Calculated properties

compound; space group; system; functional; isomer shift (IS) at the Sn site relative to CaSnO₃ or SnO₂ [mm/s]; Sn quadrupole splitting [mm/s]; EFG tensor eigenvalue V_zz for Sn [×10²¹ V/m²]; EFG asymmetry (Sn)
CaMg₅Sn₂; Immm; Mössbauer signal from 119Sn nuclei; DFT-r2SCAN; 1.88; 0.42; -4.75; 0.69